compound; symmetry; case; theory; result
Zr2FeCo2; Immm; -; SevenNet-l3i5 (machine-learned potential); minimum optical phonon frequency ω_min at the Γ point (imaginary modes negative) 73.67 cm⁻¹
tetragonal La2CoIr3B4C2; No. 134; -; GGA-PBEsol; "D(E) averaged from about 0.4 eV below to about 0.4 eV above E_F 0.544 states/eV per atom; energy per atom referenced to the C222 atomic arrangement 1.395 meV per atom"
hexagonal InB2As3; No. 186; -; r²SCAN; "ρ_calc 5.445 g/cm^3; ⟨d_NN⟩ 2.165 Å; a 3.276 Å; unit-cell parameter c 23.70 Å; mean distance between the indium site and the 4 closest atoms 3.159 Å"
monoclinic ordered NaBa0.5Sr0.25Ca0.25Bi; No. 12; -; HSE06; CBM effective mass 0.06 mₑ
hexagonal Au2Pb3; No. 194; -; GGA-PBEsol; D(E) averaged from about 0.2 eV below to about 0.2 eV above E_F 0.494 states/eV per atom
tetragonal MgZrF6; No. 123; ordered P4/mmm structure with 33% unlike-atom pairs; MACE-MPA-0 (machine-learned potential); energy per atom referenced to the Fm-3m atomic arrangement 275.4 meV per atom
rhombohedral AgMnS2; No. 160; lattice parameters set to AgMnSe2 values; PBEsol+DMFT; "largest long-lived d-shell local moment in the paramagnetic state 3.947 μ_B; largest instantaneous d-electron local moment 4.074 μ_B"
monoclinic SiH2Br2; No. 15; at 6 gigapascals; HSE06+D3; "a 12.62 Å; b lattice parameter 3.964 Å; unit-cell parameter c 14.04 Å; ρ_calc 3.861 g/cm^3; ⟨d_NN⟩ 1.754 Å; min. Br–1NN distance 2.200 Å"
orthorhombic Nb2WVS8; No. 25; -; r²SCAN+D3(BJ)-ATM; "D(E) averaged from about 0.4 eV below to about 0.4 eV above E_F 0.313 states/eV per atom; max. atomic spin moment m_s 1.243 μ_B"
tetragonal ordered ScTe0.5Se0.5; No. 123; -; r²SCAN-L; "D(E) averaged from about 0.2 eV below to about 0.2 eV above E_F 0.750 states/eV per atom; Fermi velocity averaged over the Fermi surface 5.172 10⁵ m/s"
rhombohedral Mg2ScTaO6; No. 146; -; GGA-PBEsol; "minimum optical phonon frequency ω_min at the Γ point (imaginary modes negative) 192.0 cm⁻¹; average ε_∞ 4.356; polarization-averaged long-wavelength refractive index 2.087; linear birefringence (e-ray index minus o-ray index) -0.028"
Ag3NbS3Se; R3m; -; WC; calculated VBM–CBM gap 1.58 eV
rhombohedral Cd4PbS5; No. 160; -; WC; direction-averaged hole mass m_h (harmonic mean) 1.169 mₑ
monoclinic MgCo2AsP; No. 8; -; PET-OMat-S (machine-learned potential); V/N 14.2 Å³ per atom
monoclinic ScAuV2O7; No. 5; -; r²SCAN-L; V/N 13.7 Å³ per atom
tetragonal Fe6AlGe; No. 123; -; WC; net spin moment 1.66 μB per atom
rhombohedral YPd4Cu2Si; No. 166; -; PET-OMAD-S (machine-learned potential); minimum optical phonon frequency ω_min at the Γ point (imaginary modes negative) 71.38 cm⁻¹
CdGeCl6; R-3; -; optB88-vdW; "elastic stiffness c13 25.66 GPa; elastic stiffness c33 66.83 GPa; elastic stiffness c44 17.08 GPa; polycrystalline Poisson's ratio ν (Hill average) 0.307; speed of sound (longitudinal, polycrystalline) 4.061 km s⁻¹; transverse sound velocity v_t of the polycrystalline aggregate 2.144 km s⁻¹"
rhombohedral Ge2O3; No. 148; -; r²SCAN+rVV10; CBM effective mass 1.20 mₑ
tetragonal La2FeIr4Sn3; No. 115; lattice parameters set to La2FeIr4Ge3 values; optB86b-vdW; net spin moment 0.22 μB per atom
tetragonal InB3P4; No. 115; -; r²SCAN; "ρ_calc 3.886 g/cm^3; ⟨d_NN⟩ 2.063 Å; a 3.373 Å; unit-cell parameter c 10.18 Å; mean distance between the boron site and the 4 closest atoms 2.013 Å"
monoclinic WTeO6; No. 10; -; GGA-PBEsol; E_form -1.54 eV atom⁻¹
tetragonal MnCuCo4Sn2; No. 123; +0.75% (001) biaxial strain; PBEsol+DMFT; "largest long-lived d-shell local moment in the paramagnetic state 3.343 μ_B; largest instantaneous d-electron local moment 3.534 μ_B"
rhombohedral CoSnBr6; No. 148; -; r²SCAN; "Hill shear modulus 17.80 GPa; polycrystalline Young's modulus (Hill) 44.15 GPa; elastic stiffness c11 44.51 GPa; elastic stiffness c12 12.39 GPa; elastic stiffness c13 20.85 GPa; elastic stiffness c33 66.04 GPa"